DFT results

According to PBEsol, the (112̄0) surface of IrAl₃ [P6₃/mmc, No. 194] (4.3 Å thick film) has a density of states within about 0.2 eV of the Fermi level of 0.344 states/eV per atom. According to LDA, the (0001) surface of Pt₂Bi₃Sb [R3̄, No. 148] (7.9 Å thick film) has a density of states within about 0.2 eV of the Fermi level of 0.500 states/eV per atom. At the PBEsol level, the (100) surface of LaOs₂Si₂ [I4/mmm, No. 139] (8.4 Å thick film) shows a density of states within about 0.2 eV of the Fermi level of 0.765 states/eV per atom. At the LDA level, the (010) surface of Ru₂PtNi [Cm, No. 8] (4.0 Å thick film) shows a density of states within about 0.2 eV of the Fermi level of 1.784 states/eV per atom.